Computed values

When AlAsS₂Se₂ in P-4 (uniaxial [110] strain of -1%) is calculated with PBE+D3(BJ) (remark: doubtful: the differences between the cells may be largely numerical noise or rounding), the CBM effective mass is 0.74 m_e.

When Al₂BN₃ in P3m1 (8 GPa) is calculated with r2SCAN (remark: doubtful), the CBM effective mass is 0.66 m_e.

We ran vdW-DF-cx on 3C-SiC in F-43m (+1% uniaxial strain along [110]) and found that its CBM effective mass is 0.30 m_e. Measurements on unstrained SiC (zincblende, F-43m) find an electron mass of 0.31 m_e.

When α-Sr3P2O8 in R-3m is calculated with r2SCAN, the CBM effective mass is 0.45 m_e.

When 2H-tungsten diselenide is calculated with GLLB-SC, the CBM effective mass is 0.46 m_e.

When orthorhombic magnesium germanium nitride is calculated with PBE, the CBM effective mass is 0.25 m_e.

When a two-dimensional crystal of molybdenum(IV) sulfide (ε_biax = +3% in plane) is calculated with PBE, the CBM effective mass is 0.39 m_e.

We ran LAK on Br₃Cl₃Rb₂Te in R3m (uniaxial [11-20] strain of +4.5%) (remark: doubtful) and found that its CBM effective mass is 0.49 m_e.

When O₆Si₂Ti in C222 (same cell size and shape as SnSi₂O₆) is calculated with AM05, the CBM effective mass is 2.98 m_e.

We ran LDA on Ga₅AlN₆ (gallium aluminum nitride) in P31m and found that its CBM effective mass is 0.21 m_e.

When Ge₂MgO₇Sr₂ melilite is calculated with PBE, the CBM effective mass is 0.40 m_e.

When HfO₈SiSn₂ in Cmm2 (uniaxial [010] strain of -0.75%) is calculated with LDA, the CBM effective mass is 0.32 m_e.